Calculated properties

Within PBEsol, SnAg₄Ca₂Ge₃ (Amm2, No. 38) is found to have an E_f of -0.34 eV atom⁻¹.